Computed values

the near-interface C_Si centre for SiO2 on the polar faces of 4H-SiC, interface model 3 (5.1 Å into the amorphous SiO2 from interface 1, the Si face, (0001), of 4H-SiC against SiO2, at a site bonded to 4 O) was studied in TASK (remark: one site in one model; includes a wider rearrangement of the stack; its depth differs with its charge; the same calculation in HSE06 missed its lab check), where its -1/-2 trap level above the valence band edge of 4H-SiC equals 2.87 eV.